First-principles data

Task: estimate the SG4 result for L21 ZrCu2In(110) (9.0 Å slab) (remark: doubtful: it includes the strain energy of another functional's geometry).
Answer: surface energy 1.71 J/m²

Task: estimate the GGA-PBEsol result for Sn3GeSi2 in Cm, no. 8.
Answer: bulk modulus 58 GPa

Q: What does WC give for RbNiBr3(10-10) in P6_3/mmc, no. 194 (18.8 Å slab) (remark: not the ground state)?
A: The ionization potential is 4.66 eV.

Task: estimate the SOGGA result for BaMn2Ge2(100) in I4/mmm, no. 139 (4.0 Å slab) (remark: doubtful: it includes the strain energy of another functional's geometry).
Answer: surface energy 1.30 J/m²

Q: What does GGA-PBEsol give for Fr2Ag4Cu2TeS3 in Cm, no. 8 (remark: doubtful)?
A: The mean electron effective mass is 0.45 electron masses.

Task: estimate the HSE06 result for PdNi3(010) in C2/m, no. 12 (5.2 Å slab).
Answer: computed band gap 0.00 eV

Q: What does GGA-PBEsol give for neutral interstitial hydrogen in NbTi5O12 in C2/m, no. 12 (supercell size: 36 atoms, reference: pure elements)?
A: The formation energy is 0.41 eV.

Task: estimate the r2SCAN+D4 result for AuCu4(010) in Immm, no. 71 (3.5 Å slab) (remark: doubtful).
Answer: work function 4.52 eV